{"compound": "Zn3GeO4", "space_group": "#160", "system": "(11-20) surface, 8.5 Å slab", "method": "PBEsol+D3(BJ)", "electron affinity (EA) [eV]": 4.5}
{"compound": "NaNbO3", "space_group": "R3c", "system": "(11-20) surface, 10.8 Å film", "method": "GGA-PBE", "electron affinity (EA) [eV]": 4.0}
{"compound": "Ga3AlN2P2", "space_group": "#8", "system": "(010) surface, 7.0 Å slab", "method": "HSE06@PBE", "electron affinity (EA) [eV]": 3.5}
{"compound": "MgZn2Te3", "space_group": "Imm2", "system": "(100) surface, 10.9 Å film", "method": "WC", "electron affinity (EA) [eV]": 3.4}
{"compound": "Sb2SSeTe", "space_group": "#160", "system": "sheet, 1 monolayer", "method": "DFT-LDA", "remark": "doubtful", "electron affinity (EA) [eV]": 4.7}
{"compound": "Sb3GaSe4Te2", "system": "sheet", "method": "r²SCAN", "remark": "doubtful", "electron affinity (EA) [eV]": 4.5}
{"compound": "alpha-ytterbium(II) hydride", "system": "(110) surface, 4.4 Å slab", "method": "GGA-PBEsol", "remark": "4f levels left out", "electron affinity (EA) [eV]": 1.5}
{"compound": "zinc-blende SiGe", "space_group": "#216", "system": "(110) surface, H-terminated 3.9 Å slab", "method": "GGA-PBE", "electron affinity (EA) [eV]": 2.8}
{"compound": "tetragonal hafnium dioxide", "system": "(100) surface, 16.0 Å slab", "method": "GGA-PBEsol", "electron affinity (EA) [eV]": 1.9, "lab value": "HfO2 (phase not stated): electron affinity 2.7 eV"}
{"compound": "In3PAsSb", "space_group": "Imm2", "system": "(100) surface, 8.7 Å film", "method": "GGA-PBE", "electron affinity (EA) [eV]": 4.0}
{"compound": "CdZnSe2", "space_group": "#156", "system": "(11-20) surface, 6.1 Å slab", "method": "GGA-PBE", "electron affinity (EA) [eV]": 3.5}
{"compound": "antifluorite dilithium telluride", "space_group": "#225", "system": "(111) surface, 3.7 Å slab", "method": "HSE06@PBE", "electron affinity (EA) [eV]": 1.4}
{"compound": "Sn2GeSeTe2", "space_group": "#156", "system": "(11-20) surface, 8.5 Å slab", "method": "r²SCAN", "electron affinity (EA) [eV]": 4.0}
{"compound": "Al5PAs3Sb", "space_group": "#160", "system": "(11-20) surface, 4.1 Å slab", "method": "DFT-LDA", "electron affinity (EA) [eV]": 3.8}
{"compound": "Al6P3As2Sb", "space_group": "#5", "system": "(100) surface, 12.0 Å slab", "method": "GGA-PBE", "electron affinity (EA) [eV]": 4.4}
{"compound": "InScO3", "space_group": "#12", "system": "(100) surface, 5.8 Å slab", "method": "vdW-DF-C09", "electron affinity (EA) [eV]": 4.2}